Within GGA-PBEsol, the band of the symmetric Si-C stretch of CH3 bonded to Si (one mode per cell) at the reacting site after the step Hf-O-H* + SiMe3(NMe2) → Hf-O-SiMe3* + HNMe2 (earlier: HfCl4 binds at O-H and loses Cl as HCl, then H2O replaces the grafted group's Cl with OH, releasing HCl (three times)) on α-cristobalite SiO2(101) with 4.9 single silanols per nm² (1.6 nm² cell) (remark: not checked against measurements; another conformer than in r2SCAN+rVV10; a dipole slope is far from the other methods'; the product may have lower forms) is found to have an infrared intensity I⊥ (per cell, field perpendicular to the surface plane) of 0.0 km/mol.